Simulation summary

Within hybrid DFT (HSE06), Mg on B's site next to a vacancy of B in BN [F-43m] (charge -1, spin 1/2, about C1 symmetry, nucleus: B with 4 N at 1.51 to 1.58 Å, 1.51 Å from the atom with the most spin) (remark: the ground state is unsure; in a test radical the isotropic part was over 25% off the all-electron value) is found to have a ¹¹B Fermi contact term A_iso of -18.5 MHz and a dipolar hyperfine coupling T of ¹¹B (A∥ = a_iso + 2T) of 2.68 MHz.